r²SCAN gives Zn8AgSe9 (space group R3m, no. 160) (well-separated dopants) a lattice constant a of 12.02 Å, a lattice constant c of 19.93 Å and a shortest distance between the two Ag atoms of 6.675 Å.